First-principles data

Formula	Space group	Theory	Result	experiment
MgCrO4	C2/m	GW (G₀W₀@r²SCAN)	computed minimum direct band gap 4.87 eV; QP weight at the VBM 0.73; quasiparticle weight at the conduction band minimum 0.74	-
calcium metatantalate	P4₂/mnm, no. 136	HSE	computed minimum direct band gap 4.16 eV; computed band gap in the presence of spin-orbit coupling 4.17 eV; computed minimum vertical band gap in the presence of SOC 4.17 eV	CaTa2O6 (phase not stated): band gap 4.0 eV